{"compound": "orthorhombic Cu2BaS2", "system": "V_S^{0} (site 2 of 2), 40-atom cell", "method": "BEEF-vdW", "calculated widest gap near the Fermi level [eV]": 0.653, "calculated gap between filled and empty levels [eV]": 0.653, "expt.": "undoped Cu2BaS2 (α, Pnma): band gap 2.3 eV"}
{"compound": "(100)-oriented aluminum arsenate surface", "space_group": "P21, #4", "system": "8.9 Å film", "method": "HISS", "remark": "doubtful: a missing or small moment may come from starting with too little spin, or none", "calculated smallest direct gap [eV]": 0.208}
{"compound": "(110)-oriented Sr2PbO4-type cadmium stannate surface", "system": "9.7 Å film", "method": "vdW-DF3-opt2", "remark": "doubtful: it includes the strain energy of another functional's geometry", "surface energy [J/m²]": 1.3}
{"compound": "(100)-oriented AgAuPdCa surface", "space_group": "I-4m2, #119", "system": "6.3 Å film", "method": "DFT (r2SCAN)", "mean distance to the nearest neighbour [Å]": 2.866, "distance between the film's outermost nuclei [Å]": 4.733, "shortest distance between two atoms [Å]": 2.743}
{"compound": "NiPd3SiGe3", "space_group": "Pm, #6", "method": "PET-OMat-S (machine-learned potential)", "formation energy [eV per atom]": -0.4}
{"compound": "Zr8N2O3", "space_group": "C2/m", "system": "Hf substituting for Zr (next to 1 N and 3 O), 1 in 16", "method": "hybrid DFT (HSE06)", "density of states within about 0.4 eV of the Fermi level [states/eV per atom]": 0.276}
{"compound": "In4CuAg2", "space_group": "C2/m, #12", "method": "DFT (PBEsol)", "formation energy [eV per atom]": 0.0}
{"compound": "(010)-oriented In4Sr3Ge2 surface", "space_group": "C2/m, #12", "system": "6.9 Å film", "method": "BEEF-vdW", "density of states within about 0.2 eV of the Fermi level [states/eV per atom]": 0.545}
{"compound": "GaTi7N2", "space_group": "Fm-3m, #225", "system": "O_N, 1 in 8", "method": "hybrid DFT (HSE06)", "remark": "doubtful: the average over energy may be far from the value at the Fermi level itself, and can even change the other way", "density of states within about 0.4 eV of the Fermi level [states/eV per atom]": 0.654}
{"compound": "CaLaCo4", "space_group": "F-43m", "system": "neutral Ca-on-Co antisite, 24-atom cell, from the pure elements", "method": "hybrid DFT (HSE06)", "remark": "doubtful: it includes the strain energy of another functional's geometry", "formation energy [eV]": 1.0}
{"compound": "(100)-oriented VTi2Si2 surface", "space_group": "P4/mbm, #127", "system": "9.6 Å film", "method": "DFT (r2SCAN)", "net magnetic moment [μB per atom]": 0.4}
{"compound": "Sc3Sb2S", "space_group": "P-3m1", "method": "hybrid DFT (HSE06)", "calculated band gap [eV]": 0.0}
{"compound": "Ta2FeS6", "space_group": "C2/m, #12", "system": "V_S^{0} (site 2 of 3), 27-atom cell, from the pure elements", "method": "hybrid DFT (HSE06)", "remark": "doubtful: it includes the strain energy of another functional's geometry", "formation energy [eV]": 1.7}
{"compound": "Ti3CS", "space_group": "Cmcm, #63", "system": "O_i^{0}, 30-atom cell", "method": "hybrid DFT (HSE06)", "density of states within about 0.4 eV of the Fermi level [states/eV per atom]": 0.311}
{"compound": "CrAgSrTe3", "space_group": "P21/m, #11", "method": "optB88-vdW", "net magnetic moment [μB per atom]": 0.5}
{"compound": "(100)-oriented GaIn2Mg5 surface", "space_group": "I4/mmm, #139", "system": "4.5 Å film", "method": "optB88-vdW", "remark": "doubtful: it includes the strain energy of another functional's geometry", "surface energy [J/m²]": 0.7}
{"compound": "Ni3PtSi4", "space_group": "Pm", "method": "DFT (r2SCAN)", "volume [Å³ per atom]": 13}
{"compound": "sodium superoxide", "space_group": "Pa-3, #205", "method": "DFT (PBEsol)", "formation energy [eV per atom]": -0.7, "expt.": "NaO2 (Fm-3m): formation enthalpy -0.895 eV/atom (single crystal, 298 K)"}
{"compound": "ZnSr2NSb", "space_group": "P21/m, #11", "system": "V_Sb^{0}, 30-atom cell", "method": "DFT (r2SCAN)", "net spin moment of the cell [μB]": 0.989, "largest spin moment on one atom [μB]": 0.016}
{"compound": "TiYGe", "space_group": "I4/mmm, #139", "system": "Ge_Ti^{0}, 30-atom cell", "method": "DFT (r2SCAN)", "mean outward shift of the defect site's first shell of neighbours [Å]": 0.013, "largest shift of a host atom [Å]": 0.132}
{"compound": "(100)-oriented Al2Ag2Ba surface", "space_group": "P4/nmm, #129", "system": "4.6 Å film", "method": "r2SCAN+SOC", "density of states within about 0.2 eV of the Fermi level [states/eV per atom]": 0.521}
{"compound": "NiCo3Rh2", "space_group": "C2/m, #12", "method": "DFT (r2SCAN)", "remark": "doubtful", "volume [Å³ per atom]": 12}
{"compound": "Sn2Ni2ScLa", "space_group": "P-3m1, #164", "method": "optB88-vdW", "formation energy [eV per atom]": -0.6}
{"compound": "GaRuSr2", "space_group": "R3m, #160", "method": "DFT (PBEsol)", "elastic constant C33 [GPa]": 23.92, "elastic constant C44 [GPa]": 4.05, "Poisson's ratio (Hill average)": 0.337}
{"compound": "(110)-oriented IrScLiSb surface", "space_group": "F-43m, #216", "system": "11.3 Å film", "method": "PET-OMAD-S (machine-learned potential)", "surface energy [J/m²]": 1.1}
{"compound": "La4AgAl", "space_group": "P4/mmm", "method": "DFT (PBEsol)", "formation energy [eV per atom]": -0.2}
{"compound": "ReTl2Cl2Br4", "space_group": "C2/m, #12", "method": "PBEsol+SOC", "remark": "not the ground state", "net magnetic moment [μB per atom]": 0.3}
{"compound": "(110)-oriented ZnCoIrZr surface", "space_group": "F-43m, #216", "system": "6.5 Å film", "method": "hybrid DFT (HSE06)", "density of states within about 0.2 eV of the Fermi level [states/eV per atom]": 0.494}
{"compound": "Zn2Ag2Sr3P4", "space_group": "P-3m1, #164", "system": "V_Ag^{0}, 33-atom cell, from the pure elements", "method": "optPBE-vdW", "remark": "doubtful: it includes the strain energy of another functional's geometry", "formation energy [eV]": 0.0}
{"compound": "In3Pt2Y2", "space_group": "C2/m, #12", "system": "In_Pt^{0}, 28-atom cell, from the pure elements", "method": "hybrid DFT (HSE06)", "remark": "doubtful: it includes the strain energy of another functional's geometry", "formation energy [eV]": 2.1}
{"compound": "CrPbCs2Cl6", "space_group": "I4/m, #87", "system": "Au_Pb, 1 in 4", "method": "DFT (PBEsol)", "lattice constant a [Å]": 7.422, "lattice constant c [Å]": 10.38, "mean distance from the doped site to its 6 nearest neighbours [Å]": 2.751, "change in volume per atom [%]": -1.865}
{"compound": "Al3PtTi2", "space_group": "P63/mmc, #194", "method": "DFT (PBEsol)", "lattice constant a [Å]": 5.142, "lattice constant c [Å]": 8.064}